hydroxylated rutile SnO2(110), with 4.7 terminal OH and 4.7 bridging OH per nm², reaction O-[C3H9Si]* + Ru(EtCp)2 → O-Ru(EtCp)* + [C3H9Si]EtCp (Ru(EtCp)2 = bis(ethylcyclopentadienyl)ruthenium) at a full inhibitor layer of (dimethylamino)trimethylsilane (bound by SiMe3(NMe2) + H* → SiC3H9* + C2H7N; 2.3 per nm²), less one molecule per cell,, supercell area of 1.29 nm²
functional: HSE06-D3(BJ)//r2SCAN+rVV10
remark: not checked against measurements; a higher saddle may lie on the way; from a constrained structure, not a true saddle; may be too low, as electrons probably enter the slab's coarsely sampled conduction band; sensitive to the slab's thickness; the true top may be higher
ΔE‡ relative to the separated reactants: 2.87 eV

bare W(110), reaction Al(iBu)3 → C12H26Al* + H* (by C-H scission; Al(iBu)3 = triisobutylaluminium) at a full inhibitor layer of (dimethylamino)trimethylsilane (bound by SiMe3(NMe2) → SiC5H14N* + ½ H2; 2.0 per nm²), 1.48 nm² cell
functional: r2SCAN+rVV10
remark: the inhibitors move aside, over an unknown barrier
length of the reacting C–H bond in the transition-state structure: 1.49 angstrom
length of the reacting H–W bond in the transition-state structure: 2.12 angstrom
length of the reacting C–W bond in the transition-state structure: 2.46 angstrom

β-Si3N4(0001) with 6.0 Si-H and 6.0 NH per nm², reaction N-H* + RuCp2 → N-Ru(C5H5)* + CpH (RuCp2 = bis(cyclopentadienyl)ruthenium), 1.50 nm² cell
functional: r2SCAN+rVV10
remark: not checked against measurements; other bonds change too
reaction energy from the separated reactants to the separated products: 1.66 eV

clean Cu(111), reaction [C6H6N]* + Si2Cl6 → Cl* + [C6H6N]Si(SiCl3)Cl2 at a full inhibitor layer of aniline (bound by aniline → C6H6N* + ½ H2; 5.4 per nm²), less one molecule per cell,, supercell area of 1.48 nm²
functional: optB88-vdW//r2SCAN+rVV10
remark: not checked against measurements; a higher saddle may lie on the way; a lower path may exist; from a constrained structure, not a true saddle; the top may be a constrained point on the way into the layer
ΔE‡ relative to the separated reactants: 2.11 eV

amorphous HfO2 with 6.7 OH/nm², reaction Hf(NEtMe)4 → Hf(NEtMe)3* + NEtMe* (Hf(NEtMe)4 = tetrakis(ethylmethylamido)hafnium), A = 1.19 nm², P = 10 Pa
functional: transition-state theory on ωB97M-V//r2SCAN+rVV10
remark: r2SCAN+rVV10 missed its lab check on sticking probabilities; crowded by its periodic images; includes a rearrangement of the surface; one patch of a glass that a learned potential made; the product can fall back, so it assumes a further step that takes 1 s; with estimated vibrations
log10 of the site-normalised net rate (s⁻¹) at 150 °C, parallel reactions not considered: -14.8
log10 of the site-normalised net rate (s⁻¹) at 250 °C, parallel reactions not considered: -12.1
log10 of the site-normalised net rate (s⁻¹) at 350 °C, parallel reactions not considered: -11.4
log10 of the site-normalised net rate (s⁻¹) at 450 °C, parallel reactions not considered: -12.6

methylated a-SiO2 (SiOCH model) with 2.8 Si-CH3 and 1.4 OH per nm², Si(NCO)4 adsorbed on a full inhibitor layer of (dimethylamino)trimethylsilane (bound by SiMe3(NMe2) + H* → SiC3H9* + C2H7N; 0.7 per nm²), supercell area of 1.45 nm²
functional: ωB97M-V//r2SCAN+rVV10
remark: not checked against measurements; one patch of a glass that a learned potential made; the slab may have a lower form
molecular adsorption energy (negative if bound): -0.82 eV

amorphous Al2O3 with 7.2 OH/nm², reaction O-H* + InMe3 → O-InMe2* + CH4 (InMe3 = trimethylindium) at a full inhibitor layer of (dimethylamino)trimethylsilane (bound by SiMe3(NMe2) + H* → SiC3H9* + C2H7N; 2.7 per nm²), A = 1.11 nm², P = 10 Pa
functional: transition-state theory on r2SCAN+rVV10
remark: not checked against measurements; one patch of a glass that a learned potential made; the separated products may be too high; the slab has a lower form; with estimated vibrations
Arrhenius activation energy for desorption of the gaseous product at 250 °C: 0.21 eV
log10 of the prefactor of desorption of the gaseous product in s⁻¹ at 250 °C: 14.7
decadic logarithm of the rate constant for release of the gaseous product from the surface in s⁻¹ at 250 °C: 12.7

TiN(111), with a full layer of O in the places of the next N, and H on one O in three, carrying the product of O-H* + CoCp2 → O-Co(C5H5)* + CpH, H2 adsorbed, 0.93 nm² cell
functional: optB88-vdW//r2SCAN+rVV10
remark: not checked against measurements; the precursor's own reaction is doubtful
molecular adsorption energy (negative if bound): -0.14 eV

amorphous WO3 with 4.1 OH/nm² (model of the native oxide on W), reaction [C4H9O3P]H* + MoO2Cl2 → [C4H9O3P]MoO2Cl* + HCl at a full inhibitor layer of butylphosphonic acid (bound by BuPO3H2 + OH* → PC4H10O3* + H2O; 1.4 per nm²), A = 1.46 nm², P = 10 Pa
functional: transition-state theory on HSE06-D3(BJ)//r2SCAN+rVV10
remark: not checked against measurements; one patch of a glass that a learned potential made; with estimated vibrations
log10 of the first-order rate constant for reaction of the adsorbed species, in s⁻¹, at 400 °C: 9.4

disordered RuO2 on Ru(0001) with an OH density of 3.8 nm⁻² (ruthenium native-oxide model), H2O adsorbed on a full inhibitor layer of aniline (bound by aniline + OH* → C6H6N* + H2O; 3.8 per nm²), supercell area of 1.57 nm²
functional: r2SCAN+rVV10
remark: this method missed its lab check on layers' densities and losses; its electronic state is in doubt; one patch of a glass that a learned potential made
molecular adsorption energy (negative if bound): -1.26 eV

bare Mo(110), reaction C3H4F3S* → C3H4F3* + S* at a full inhibitor layer of CF3C2H4SH (bound by CF3C2H4SH → C3H4SF3* + ½ H2; 5.9 per nm²), 1.54 nm² cell
functional: RPBE//r2SCAN+rVV10
remark: r2SCAN+rVV10 missed its lab check on layers' densities and losses; the top and products are at different molecules of the layer
activation energy: 0.76 eV

(0001)-oriented Ru with a (2×2) superstructure of hcp-bound O (one O per four surface Ru atoms), reaction Ru(tmm)(CO)3 → C7H5O3Ru* + H* (by C-H scission, on the surface's metal atoms; Ru(tmm)(CO)3 = tricarbonyl(trimethylenemethane)ruthenium) at a full inhibitor layer of aniline (bound by aniline → C6H6N* + ½ H2; 4.0 per nm²), A = 1.76 nm², P = 10 Pa
functional: transition-state theory on r2SCAN+rVV10
remark: not checked against measurements; an unconfirmed saddle; includes a rearrangement of the surface; the inhibitors move aside, over an unknown barrier; with estimated vibrations
activation energy for reaction out of the adsorbed state from the Arrhenius equation at 250 °C: 1.89 eV
log10(ν / s⁻¹) of the reaction out of the adsorbed state at 250 °C: 11.0
log10 of the first-order rate constant for reaction of the adsorbed species, in s⁻¹, at 250 °C: -7.2
log10 of the backward rate constant (s⁻¹) at 250 °C: 11.8
log10 of the reaction probability at 250 °C: -20.7